Simulation summary

| Crystal | Case | Theory | Remark | Intensity-weighted harmonic frequency ΣI_iω_i/ΣI_i [cm^-1] | Anharmonic frequency (Morse estimate) [cm^-1] | Harmonic frequency with H replaced by D [cm^-1] |
|---|---|---|---|---|---|---|
| α-cristobalite SiO2(101) with 4.9 single silanols per nm² | band of the antisymmetric C-H stretch of CH3 bonded to Si (6 modes per cell) at the reacting site before the step O-SiMe3* + SiH2(NEt2)2 → O-SiH2(NEt2)* + SiMe3(NEt2) (earlier: SiMe3(NMe2) binds at O-H and loses NMe2 as HNMe2), 1.6 nm² cell | r2SCAN+rVV10 | such values missed their lab check in r2SCAN+rVV10 | 3094 | 2968 | 2288 |